Calculated properties

GGA-PBEsol run on Fr₂NaInF₆ (Fm-3m, cubic) finished: formation energy = -2.71 eV per atom
DFT-LDA run on ordered Ba₀.₅Sr₀.₅S₆ (C2, monoclinic) finished: formation energy = -0.77 eV per atom
MACE-MPA-0 (machine-learned potential) run on Ni₃Al₃Ga (R-3m, rhombohedral) finished: formation energy = -0.48 eV per atom
r²SCAN+rVV10 run on tetragonal Zn₂TiO₄ finished: formation energy = -2.41 eV per atom; vs expt.: formation enthalpy = -1649.8 kJ/mol (tetragonal, 298 K)
r2SCAN meta-GGA run on ordered Rb₀.₅Li₀.₅Br (Immm, orthorhombic) finished: formation energy = -1.96 eV per atom
revTPSS run on AuAlS₂ (Ibam, orthorhombic) (remark: doubtful: it includes the strain energy of another functional's geometry) finished: formation energy = -0.64 eV per atom
GGA-PBEsol run on V₃MoB₄ (Pm, monoclinic) finished: formation energy = -0.82 eV per atom
vdW-DF3-opt2 run on ZrTi₂Ir (Ama2, orthorhombic) (remark: doubtful: it includes the strain energy of another functional's geometry) finished: formation energy = -0.51 eV per atom